Simulation summary

Q: What does HSE06 hybrid DFT give for Co on Si's site in zinc-blende SiGe (F-43m) (an ordered alloy, charge 0, spin 1/2, about C3v symmetry, nucleus: Ge with 3 Si at 2.39 to 2.41 Å and 1 Co at 2.40 Å, 2.4 Å from the atom with the most spin, mean of 3 alike) (remark: may be spin-contaminated; the isotropic part lacks core polarization)?
A: The isotropic ⁷³Ge hyperfine constant is 24.1 MHz and the ⁷³Ge dipolar hyperfine constant T (A∥ = a_iso + 2T) is 10.2 MHz.

Q: What does one-shot HSE06 on r²SCAN+rVV10 orbitals and geometries give for an isolated slab with 6 metal-atom layers built from bulk P42/nmc HfO2 in the (110) orientation (indexed on a 3.6 × 3.6 × 5.2 Å cell, with 2 NH3 taken up on each face per 26 Å² cell) (remark: not checked against measurements; it may have no barrier to the lower form; sensitive to the arrangement of H; only metastable; the k-mesh can miss a band edge)?
A: The mean electron affinity χ of the two faces, referenced to the bulk conduction band minimum is -0.10 eV.